- Tb4CoCd (F-43m): r2SCAN meta-GGA L* 79, CIELAB red-green coordinate a* -1, b* coordinate in CIELAB colour space -5, colour coordinate C* (CIELAB) 5
- C14H18CuIN4S2 (C2/c): r2SCAN+rVV10 [101] hole mass 41 m_0